Simulation summary

TlI (space group Cmcm), (001) surface, a half-occupied layer of TlI termination above TlI, from the bulk band edges
functional: r2SCAN+rVV10
ionization potential (IP): 5.66 eV
measured: TlI (Cmcm): ionisation energy = 5.6 eV (photoelectric emission)

Bi2TeO6 (space group Cmce), (110) surface, a half-occupied layer of TeO2 termination above O, from the bulk band edges
functional: r2SCAN
ionization potential (IP): 6.90 eV

lacunar spinel GeV4S8, (210) surface, S (out of VS) termination above S (out of 3 S), V, 2 S (out of 3 S), V (out of VS) and Ge
functional: r2SCAN
outward relaxation of surface S atoms relative to the slab center: -0.04 Å

Ca2SnO2S2 (space group C2/m), (20-1) surface, Ca termination above O, from the bulk band edges
functional: HSE06
CBM depth below vacuum: 1.94 eV

Rb2ZnH4 (space group Pnma), (100) surface, Rb termination above H
functional: r2SCAN
surface energy γ: 0.28 J m-2

BaMoO3(SeO3) (space group P21/c), Cl_O, site 4e at 0.49 0.15 0.33, in the growth that favours it most
functional: r2SCAN with HSE06 band edges
remark: further charges may be stable
formation energy for E_F in the middle of the band gap: 1.40 eV

diamond cubic Si (space group Fd-3m), N on Si's site next to interstitial O
functional: HSE06
net spin magnetic moment m_s at defect charge +1: 0 Bohr magnetons
net spin magnetic moment m_s at defect charge 0: 1 Bohr magnetons
net spin magnetic moment m_s at defect charge -1: 0 Bohr magnetons

zinc-blende CdS (space group F-43m), interstitial H
functional: r2SCAN with HSE06 band edges
remark: further charges may be stable
(+1/-1) charge transition level above the VBM: 2.04 eV
(+1/-1) charge transition level below the CBM: 0.07 eV

VS (space group P63/mmc), (11-20) surface, ending in S over V, from the bulk band edges
functional: r2SCAN
ionization potential (IP): 4.92 eV

SrGa2O4 (space group P21/c), Ga on Sr's site, site 4e at 0.22 0.61 0.23, in the growth that favours it most
functional: r2SCAN with HSE06 band edges
formation energy for E_F in the middle of the band gap: 1.75 eV

LaAg3P2S8 (space group C2/c), F_S, site 8f at 0.14 0.25 0.31, in the growth that favours it most
functional: r2SCAN with HSE06 band edges
formation energy for E_F in the middle of the band gap: 1.51 eV

monoclinic HfO2, Ta_Hf-Ba_Hf
functional: PBE0
remark: the host may rearrange around Ba_Hf–Ta_Hf(+1); the host may rearrange around Ba_Hf(0)
binding energy E_b (> 0 is attractive) for Ba_Hf^× + Ta_Hf^• -> (Ba_Hf-Ta_Hf)^•: 0.29 eV

Ba4SeS3 (space group Cmmm), La on Ba's site, site 4g at 0.24 0 0, in the growth that favours it most
functional: r2SCAN+rVV10 with HSE06 band edges
remark: further charges may be stable
E_form at the VBM (q = +1): -2.61 eV
E_form at the VBM (q = 0): 0.35 eV

TiGeO4 (space group Cmmm), Ge_Ti, in the growth that favours it most
functional: r2SCAN with HSE06 band edges
E_form at the VBM (q = +1): -0.06 eV
E_form at the VBM (q = 0): 0.07 eV

wurtzite InP, In_i
functional: r2SCAN+rVV10 with HSE06 band edges
N_unpaired (q = +2): 1
N_unpaired (q = +1): 0.00

La3AlO6 (space group Cmc21), Zr on La's site, site 8b at 0.19 0.39 0.04, in the growth that favours it most
functional: r2SCAN with HSE06 band edges
formation energy for E_F in the middle of the band gap: -0.05 eV

HoNiB4 (space group I4/mmm), (101) surface, a half-occupied layer of B termination above Ho and, on the other side, a half-occupied layer of B termination above 4 B
functional: r2SCAN
surface energy γ̄ (mean of top and bottom surfaces): 2.66 J m-2
average tensile surface stress (τ_11 + τ_22)/2: 1.0 N/m

Ag2Cr2O7 (space group P-1), (10-1) surface, O (out of CrO) termination above O, O, Cr (out of CrO) and CrO
functional: r2SCAN
direction-averaged surface stress (tensile positive): 0.7 N/m

tetragonal Y2Ge2O7, single Ge ↔ Y site swap, charge: 0
functional: r2SCAN
remark: ends as another defect, in which an exchanged atom lies far from the site that it was given
antisite pair formation energy (nearby sites): 3.87 eV

CsBi2Br7 (space group P-1), (001) surface, Br termination above Br and Bi, from the bulk band edges
functional: HSE06
ionization potential (IP): 7.23 eV

Na2Mg2FeH8 (space group Pbam), (110) surface, ending in H over 2 Na
functional: r2SCAN
height of occupied surface states above the valence-band maximum (VBM): 0.18 eV
direction-averaged surface stress (tensile positive): 0.6 N/m

K2NiF4-type Ca2GeO4 (space group I4/mmm), neutral O vacancy, site 4c at 0 0.5 0, O-rich
functional: r2SCAN
unrelaxed defect formation energy: 5.37 eV
net magnetic moment change Δμ: 0.0 Bohr magnetons

NaCaAsO4 (space group Pnma), (100) surface, ending in Ca over 2 O, from the bulk band edges
functional: r2SCAN
ionization potential (IP): 5.30 eV

RhSbS3 (space group Pnma), self-trapped hole
functional: r2SCAN
remark: no self-trapped carrier was found
stabilisation energy of the self-trapped state: 0.00 eV